Simulation summary

compound, space group, functional, smallest eigenvalue of the plasma frequency tensor [eV], "total solar absorptance of a smooth, flat surface [%]", quasi-static Q_LSPR (−ε1/ε2) at 633 nm, reflectivity R(λ = 633 nm) [%], visible light transmission (VLT) at 10 nm film thickness [%]
ThPt2, "I4/mmm, #139", DFT-r2SCAN, 4.32, 48, 0.00, 53, 20